non-crystalline In-Zn oxide of metal composition In:Zn = 5:1, In atom (with a share of the trapped electrons; neighbours O at 2.13, 2.28 and 2.31 Å; nearest metal In at 3.19 Å; 3.54 Å from the defect) at interstitial H (charge -1; as a hydroxyl; nearest metals Zn at 2.4 Å, Zn at 2.5 Å, In at 2.7 Å, In at 2.7 Å and In at 3.5 Å); r2SCAN meta-GGA (remark: a learned potential made the glass; it may ionize in a larger cell; metals trap two of the electrons, and in HSE06 such forms are almost never as stable as charge +1; includes a lasting rearrangement of the glass); gain of s electrons in the atom's sphere (relative to the same atom without the defect) 0.22
the first transition state in the aqueous cleavage of the Si-C bond of Si(OH)3-CH2SiH3 (a cluster model of SiC or SiCO) by acid hydrolysis with H3O⁺, 3 further explicit waters, etchant at 1 mol/L, dissociative path; at this point: H transfer; B3LYP-D4/C-PCM; Si-C distance (bond to the leaving group) 1.933 Å; magnitude of the imaginary frequency 1221 cm-1
interstitially incorporated N$_2$ molecule in amorphous InGaZnO$_4$ prepared by melt quenching at 3 K/ps, relative to N$_2$ gas with E$_F$ at the conduction band minimum, for a void-adjacent site whose q = 0 configuration is molecular N$_2$ with neither N metal-bound; HSE06 (relaxed in HSE06) (remark: a learned potential made the glass; not checked against measurements; without dispersion; one site in one model); formation energy (charge 0) 1.41 eV
Ge-doped m-Hf$_{0.5}$Zr$_{0.5}$O$_2$ (P21/c), 6.25 cat% Ge, on a (001) polar-phase template at -2% epitaxial strain, in its own energetically favored orientation, one Hf$_{15}$Zr$_{15}$Ge$_2$O$_{64}$ quasirandom configuration; r2SCAN+rVV10; effective coordination number of Ge 5.7; mean bond length of Ge 1.920 Å; effective coordination number of Hf 6.6; mean bond length of Hf 2.111 Å; effective coordination number of Zr 6.5; mean bond length of Zr 2.118 Å
pristine TiN (100) facet, C atom (bonded to O and Co) of intact adsorbed CoCp(CO)2, surface concentration Γ = 0.86 nm⁻²; r2SCAN+rVV10 (remark: partly dissociated, with a bond stretched by over 18%); bond length C-O 1.16 Å; bond length C-Co 1.73 Å; height above the adsorbate-free surface's top heavy atom 2.5 Å
hexagonal GaN, Mn at the Ga position neighboring the Ga vacancy, N↑ − N↓ equivalent to 4 μB at q = +1 and 5 μB at q = 0; r2SCAN + one-dimensional multiphonon theory with HSE06 coupling (remark: the spin is unsure; a lower electronic state was found; such values missed their lab check badly, and real capture can be far faster); direct multiphonon capture cross-section at 300 K (hole capture at charge 0) 5.8e-15 cm²
threefold-coordinated Ga with a dangling bond, bonded to two As and one O, near the interface of Al$_2$O$_3$ on the Ga-terminated GaAs(001) surface, 0.8 Å into the GaAs from interface 1, the upper cation-terminated (001) face of GaAs against Al2O3, total charge +1, reaction: Ga-H + H in a bond of the channel → bare Ga + H2; r2SCAN + harmonic transition-state theory (remark: one path at one site in one model; the bonds that change differ from those named; only H's modes are counted; no tunnelling; not checked against measurements); kinetic isotope effect on the reverse rate, hydrogen over deuterium (at 125 °C) 4.3; kinetic isotope effect on the reverse rate, hydrogen over deuterium (at 400 °C) 2.7
gas-phase reaction Al(MeCp)(CH3)2 → AlH(CH3)2 + cyclo[C(CH2)CHCHCHCH]; optB88-vdW//PBE0-D3(BJ) (remark: the same calculation in ωB97M-V missed its lab check on main-group barriers; the saddle lies below the separated products; a bond opens before this saddle, over an unknown barrier); activation enthalpy at 298 K (one step) 145.4 kJ/mol
Co_4 adsorbed on F-covered α-cristobalite SiO$_2$(101) (4.9 F/nm²), lowest total energy among the structures sampled, no cluster-surface reaction; r2SCAN+rVV10 (remark: this method missed its lab check; rests on an intact structure that is metastable against reacting with the surface; the reference is hcp Co, though this method puts fcc lower); energy per atom relative to the bulk metal 2.75 eV
H/Si(100)-(2×1) (1 H on each dimer atom), ordered monolayer of the alkene C12H7F17 (Si-H* + R-CH=CH2 → Si-CH2CH2R*, R = 1H,1H,2H,2H-perfluorodecyl); r2SCAN+rVV10 on rev-vdW-DF2 geometries (remark: this kind of calculation missed its lab check); packing density with the lowest energy per molecule (out of 2.26 and 3.38) 3.38 molecules/nm²
bare Mo(110), C atom (in C2H5; bonded to 3 H and C, and to Mo of the surface) of reacted GaEt3 (split into C4H10Ga (on Mo) and C2H5 (on Mo)), coverage 0.89 per nm²; r2SCAN ΔSCF on r2SCAN+rVV10 geometries (remark: not checked against measurements; other products may be lower); core-level C 1s binding-energy shift (relative to C bonded to 3 H and C in gaseous GaEt3, after adding the adsorbate-free surface's work function) -0.65 eV; initial-state part of the C 1s shift (relative to C bonded to 3 H and C in gaseous GaEt3, after adding the adsorbate-free surface's work function) 2.20 eV; final-state (screening) part of the C 1s shift (relative to C bonded to 3 H and C in gaseous GaEt3, after adding the adsorbate-free surface's work function) -2.85 eV
amorphous Si3N4 with 4.3 NH2 and 4.3 NH per nm², reaction Mo(NMe2)4 → MoC8H24N4* (in which the surface's N-Si bond parts; Mo(NMe2)4 = tetrakis(dimethylamido)molybdenum), 1.16 nm² cell, gas at 10 Pa; transition-state theory on ωB97M-V//r2SCAN+rVV10 (remark: r2SCAN+rVV10 missed its lab check on sticking probabilities; a structure isn't fully relaxed; its edge-sharing tetrahedra may be unusually reactive; one patch of a glass that a learned potential made; other bonds change too; the adsorbed and transition states count from slightly different forms of the surface; the slab has a lower form; with estimated vibrations); log10 of the net rate per site in s⁻¹, ignoring competing reactions (150 °C) -8.9; log10 of the net rate per site in s⁻¹, ignoring competing reactions (250 °C) -7.8; log10 of the net rate per site in s⁻¹, ignoring competing reactions (350 °C) -7.0; log10 of the net rate per site in s⁻¹, ignoring competing reactions (450 °C) -6.5
amorphous Ga-Zn oxide (Ga:Zn = 1:1), Ga atom (with a share of the trapped electrons; neighbours O at 1.88, 1.88 and 1.92 Å; nearest metal Ga at 2.48 Å; 4.72 Å from the defect) at an O vacancy holding one H (charge -1; as H on metal; the missing O was bonded to 2 Ga and 1 Zn; nearest metals Ga at 1.9 Å, Zn at 1.9 Å, Ga at 2.4 Å, Zn at 3.2 Å and Ga at 3.3 Å); r2SCAN meta-GGA (remark: not checked against measurements; a learned potential made the glass; metals trap two of the electrons, and in HSE06 such forms are almost never as stable as charge +1; without the cell's charged background, about 0.2 eV higher per unit of positive charge; with the core hole its sign may differ); initial-state Ga 1s binding-energy shift (relative to its element's mean in the defect-free film) -0.37 eV; initial-state Ga 1s binding-energy shift (relative to the same atom without the defect) -0.45 eV
gaseous SnMe2(NHMe), name: dimethyl(methylamido)tin; ωB97M-V//ωB97X-D3(BJ) (remark: not checked against measurements); adiabatic electron affinity 1.65 eV
oxygen vacancy in 1:4:1 amorphous In-Ga-Zn oxide (In:Ga:Zn cation ratio), model 5 (174 atoms/cell), Fermi level at E$_C$, reservoir ½O$_2$; HSE06 (relaxed in HSE06) (remark: a learned potential made the glass; not checked against measurements); formation energy at the most stable site (charge +2) 2.66 eV; formation energy at the most stable site (charge 0) 2.02 eV
gas-phase dissociative electron attachment e⁻ + TaF4(OtBu) → TaF3(OtBu)⁻ + F; ωB97M-V//ωB97X-D3(BJ) (remark: not checked against measurements); thermochemical threshold energy at 0 K 4.58 eV
the gas-phase protolysis Si(CH3)3(N(CH3)2) + HCOOH → Si(CH3)3(OCHO) + HN(CH3)2; PW6B95-D3(BJ)//ωB97X-D3(BJ); reaction enthalpy at 298 K -52.4 kJ/mol
gas-phase dissociative electron attachment e⁻ + Mo(iPrCp)2H → Mo(iPrCp)2⁻ + H; PBE0-D3(BJ)//ωB97X-D3(BJ) (remark: not checked against measurements); thermochemical threshold energy at 0 K 2.04 eV
bare α-Al2O3(0001), surface Al atom (bonded to 6 O; 0.6 Å below the adsorbate-free surface's top heavy atom) beside intact adsorbed AlEt3, coverage 0.73 per nm²; PBEsol ΔSCF on r2SCAN+rVV10 geometries (remark: its lab check passed, but had no case like this; at best metastable, as a reacted form is lower); core-level Al 2p3/2 binding-energy shift (relative to the substrate's own line) 0.03 eV
ZnO (space group P6$_3$mc, hexagonal), Fe_Zn at the (10$\bar{1}$0) IDB* inversion domain boundary, defect charge of +1; r2SCAN meta-GGA (remark: not checked against measurements); segregation energy (on the site nearest the fault plane, negative if bound) 0.034 eV; segregation energy (on the lowest site near the fault, negative if bound) -0.081 eV
polar orthorhombic (Pca21) HfO2 with B on 6.25% of the cation sites and compensating vacancies on 1.56% of the O sites, stress-free, one quasi-random Hf30B2O63 cell, uniform polarization reversal through the tetragonal structure; r2SCAN+rVV10 (remark: the tetragonal structure is distorted); volume per cation site (at the transition state) 33.37 Å³; theoretical band gap (at the transition state) 4.60 eV
Hf2PbC (space group P63/mmc), averaged over orientations, single crystal with fully diffuse surfaces; r2SCAN + a Boltzmann size-effect model (remark: not checked against measurements; its bulk resistivity comes from a calculation that missed its lab check); thin-film resistivity at 295 K (5 nm thick) 46.8 μΩ cm; thin-film resistivity at 295 K (10 nm thick) 36.3 μΩ cm; thin-film resistivity at 295 K (20 nm thick) 30.8 μΩ cm; thin-film resistivity at 295 K (50 nm thick) 27.6 μΩ cm
Zr (space group P6$_3$/mmc, hexagonal), Ta diffusing by the vacancy mechanism, substituting for Zr, as a complex with a vacant Zr site; PBEsol on r2SCAN geometries (remark: not checked against measurements); migration barrier (within the (001) plane) 0.83 eV; upper bound on the migration barrier (in all three dimensions) 1.06 eV; top of the highest hop in which the guest moves (above the lowest guest-vacancy pair) 0.83 eV; solute-vacancy binding energy (positive if they attract) 0.06 eV
gaseous Rh(SiH3), name: (silyl)rhodium; B2GP-PLYP-D3(BJ)//ωB97X-D3(BJ) (remark: not checked against measurements; spin-contaminated); vertical ionization energy 8.41 eV; vertical electron affinity 1.06 eV; adiabatic electron affinity 1.31 eV; anion vertical detachment energy 1.41 eV
the reaction Ru(dmpd)2(g) + 28 H2O(g) → Ru(s) + 14 CO2(g) + 39 H2(g), dmpd: 2,4-dimethylpentadienyl; CCSD(T) with measured sublimation enthalpies; reaction enthalpy at 298 K 12.51 eV
perovskite CaTiO3 with 1 Ge for Ti in 8 formula units, stress-free, space group P-1, pseudocubic axes a ≤ b ≤ c; PBEsol on r2SCAN+rVV10 geometries (remark: not checked against measurements); mean Born effective charge of Ge along a 5.19 e; mean Born effective charge of Ge along b 5.13 e; mean Born effective charge of Ge along c 5.24 e; mean Born effective charge of O along a -3.02 e; mean Born effective charge of O along b -3.03 e; mean Born effective charge of O along c -3.02 e
Co_5 on ML 1T-PtSe$_2$, non-reacted adsorption configuration; DFT (PBEsol) (remark: the same calculation in r2SCAN+rVV10 missed its lab check; rests on an intact structure that is metastable against reacting with the surface; the program warned about an electronic state; the flat form isn't level); energy of the heaped or upright form less the flat-lying form 0.15 eV
ZB GaAs, Mo at the Ga position, defect conc. 1E20/cm3, q = +1, 2 unpaired e⁻, excl. free-carrier scattering; PBEsol (partly with r2SCAN force constants) + T-matrix and Boltzmann transport (remark: the same calculation in r2SCAN missed its lab check on dopants that give free carriers; leaves out scattering by the defect's spin or reorientation; from a small supercell, whose images affect the defect strongly); mean phonon-defect scattering rate from the mass change alone (0.5 THz) 0.0020 ns⁻¹; mean phonon-defect scattering rate from the mass change alone (1 THz) 0.045 ns⁻¹; mean phonon-defect scattering rate from the mass change alone (1.5 THz) 0.56 ns⁻¹; mean phonon-defect scattering rate from the mass change alone (2 THz) 4.7 ns⁻¹; mean phonon-defect scattering rate from the mass change alone (3 THz) 4.1 ns⁻¹; mean phonon-defect scattering rate from the mass change alone (4 THz) 1.0 ns⁻¹
cyclo[C(CCH$_2$)CCCHCH](a) → CH$_2$CC(C)CHCHC(a) step on a NiSi(111) slab with mixed Ni–Si termination; harmonic transition-state theory on rev-vdW-DF2 (remark: this method missed its lab check on barriers; the surface itself rearranges; the barrier may be too low, as DFT didn't follow the whole path; a much lower path may exist); log10 of the forward rate constant in s⁻¹ (200 °C) -9.0; log10 of the forward rate constant in s⁻¹ (300 °C) -5.3; log10 of the forward rate constant in s⁻¹ (400 °C) -2.6; log10 of the backward rate constant in s⁻¹ (300 °C) 4.0
individual Zr adatom on monolayer graphene; transition-state theory on rev-vdW-DF2 with r2SCAN+rVV10's prefactor (remark: the same calculation in r2SCAN+rVV10 missed its lab check on barriers); rate per path of hopping in the easiest direction (25 °C) 1400 s⁻¹; rate per path of hopping in the easiest direction (100 °C) 140000 s⁻¹; rate per path of hopping in the easiest direction (250 °C) 2.6e+07 s⁻¹; rate per path of hopping in the easiest direction (400 °C) 4.7e+08 s⁻¹
the reactant complex of the gas-phase addition MoOCl3 + H2O → Mo(OH)2Cl3, doublet; ωB97X-D3(BJ); H-O distance (bond that the reaction breaks) 0.97 Å; H-O Mayer bond order (bond that the reaction breaks) 0.94; Mo-O distance (bond that the reaction forms) 2.20 Å; Mo-O Mayer bond order (bond that the reaction forms) 0.36; H-O distance (bond that the reaction forms) 3.57 Å; H-O Mayer bond order (bond that the reaction forms) 0.00
isolated neutral Li–Rh diatomic system, most stable electronic state found, E = 0 for the dissociated atoms; scalar-relativistic PBE0 (remark: not checked against measurements); interaction energy (0.1 Å apart) 9135.5 eV; interaction energy (0.125 Å apart) 6291.1 eV; interaction energy (0.15 Å apart) 4553.1 eV; interaction energy (0.2 Å apart) 2671.5 eV; interaction energy (0.25 Å apart) 1733.1 eV; interaction energy (0.3 Å apart) 1173.0 eV